First-principles data

Formula & Space group & Functional & ΔH$_f$ [eV/atom] \\
\hline
Ba$_2$ZnSe$_3$ & Pnma, No. 62 & r2SCAN+rVV10 & -1.89 \\
Ca$_2$Al$_3$Zr$_{14}$N$_{19}$ & P3m1, No. 156 & DFT-r2SCAN & -1.84 \\
ScTa$_3$S$_6$ & R32, No. 155 & DFT-HSE06 & -1.48 \\
tetragonal Cs2HgSnTe4 & I-42m & DFT-r2SCAN & -0.73 \\